First-principles data

At the r2SCAN level, a two-dimensional (2D) nanosheet of VBiBr6 (+3% uniaxial strain along the shortest lattice vector) shows an ionization potential of 6.55 eV.

At the HSE03 level, a two-dimensional (2D) nanosheet of indium monotelluride (isotropic in-plane strain of +2%) shows an ionization potential of 5.65 eV.

According to r2SCAN, a sheet of InI3 has an ionization potential of 6.69 eV.

According to HSE06@PBE, a sheet of In3AlGa2Se6 (+1.2% biaxial strain in its plane) (remark: doubtful) has an ionization potential of 6.50 eV.

At the LDA level, a two-dimensional (2D) nanosheet of GeBiSbTe4 (remark: doubtful) shows an ionization potential of 5.44 eV.

At the HSE06 level, a two-dimensional (2D) nanosheet of WSSe (remark: doubtful) shows an ionization potential of 5.46 eV.

At the LDA level, a two-dimensional (2D) nanosheet of MoWO4 shows an ionization potential of 6.79 eV.

According to PBEsol, a two-dimensional (2D) nanosheet of tin monoxide (uniaxially strained by +3% along a shortest lattice vector, transverse dimensions unchanged) has an ionization potential of 5.43 eV.

At the PBEsol level, a two-dimensional (2D) nanosheet of SnYSbS4 (in the ScSnSbS4 lattice) (remark: doubtful) shows an ionization potential of 5.30 eV.

At the PBE level, a two-dimensional (2D) nanosheet of GaInSe2 (+0.8% uniaxial strain along the shortest lattice vector) (remark: doubtful) shows an ionization potential of 5.83 eV.

At the r2SCAN level, a two-dimensional (2D) nanosheet of magnesium chloride shows an ionization potential of 8.67 eV.

According to r2SCAN, a two-dimensional (2D) nanosheet of BiSbSe3 (remark: doubtful) has an ionization potential of 5.94 eV.

According to PBE, a sheet of VSeTe (remark: doubtful) has an ionization potential of 4.86 eV.

According to HSE06@PBE, a sheet of W2SeTe3 (remark: doubtful) has an ionization potential of 4.77 eV.

According to rev-vdW-DF2, a two-dimensional (2D) nanosheet of Ga2TeSe (remark: doubtful) has an ionization potential of 5.64 eV.

At the PBEsol level, a two-dimensional (2D) nanosheet of lead(II) sulfide shows an ionization potential of 4.42 eV.

At the revPBE level, a two-dimensional (2D) nanosheet of Sn3TiS4Se4 (remark: doubtful) shows an ionization potential of 5.80 eV.

According to HSE06, a two-dimensional (2D) nanosheet of GaCrS2Br2 (remark: doubtful) has an ionization potential of 6.82 eV.

At the HSE06@PBE level, a two-dimensional (2D) nanosheet of Bi2Se2Te (isotropic in-plane strain of -1.5%) shows an ionization potential of 6.20 eV.

According to PBEsol, a two-dimensional (2D) nanosheet of MoWSe4 has an ionization potential of 5.26 eV.

At the PBEsol level, a two-dimensional (2D) nanosheet of GaInSeTe (remark: doubtful) shows an ionization potential of 5.07 eV.

At the r2SCAN level, a two-dimensional (2D) nanosheet of PtTiS2Se2 (in the SnPtS2Se2 lattice) (remark: doubtful) shows an ionization potential of 6.08 eV.

At the PBE level, a two-dimensional (2D) nanosheet of GaSbBr6 (isotropic in-plane strain of +1.5%) shows an ionization potential of 6.76 eV.

According to PBE+rVV10L, a two-dimensional (2D) nanosheet of Bi2Te2Se (isotropic in-plane strain of -0.75%) has an ionization potential of 5.37 eV.